| compound | case | method | remark | energy of a shear domain wall (Frenkel-Kontorova model) [eV/nm] | energy of a tensile domain wall (Frenkel-Kontorova model) [eV/nm] | width of a tensile domain wall (Frenkel-Kontorova model) [nm] |
|---|---|---|---|---|---|---|
| two parallel WSi$_2$N$_4$ layers sliding from AbBcBbA BcCaCcB to AbBcBbA CaAbAaC registry | under a vertical pressure of 8 GPa, sites lettered from the bottom, anions in capitals | optB86b-vdW | not checked against measurements | 2.829 | 4.717 | 6.79 |